Task: estimate the r²SCAN+D3 result for BaEr2ZnO5 (barium erbium zinc oxide) (Pnma, no. 62) (remark: 4f levels left out).
Answer: calculated band gap 3.66 eV

Task: estimate the MS2 result for chalcopyrite SnZnP2.
Answer: G_iso 41.1 GPa, polycrystalline Young's modulus E 104 GPa, isotropic transverse contraction ratio 0.262, C11 108 GPa, C12 54.5 GPa and C13 54.4 GPa